compound & system & functional & remark & ΔE_des of the etch product [eV] \\
\hline
bare MgO(100) & reaction MgCl2(THF)2* + 2 H* (on O) → Mg vacancy holding 2 H + MgCl2(THF)2(g) at a top Mg atom (originally bonded to 5 O), 1.41 nm² cell & rev-vdW-DF2//r2SCAN+rVV10 & not checked against measurements; a state may be metastable & 2.00 \\
CoCl2(10-14) slab with one more CoCl2 unit & reaction CoI* + Cl* → CoClI(g) at the added Co atom (originally bonded to 4 Cl), simulation cell with a 1.49 nm² cross-section parallel to the surface & RPBE//r2SCAN+rVV10 & not checked against measurements; its electronic state is in doubt & 0.36 \\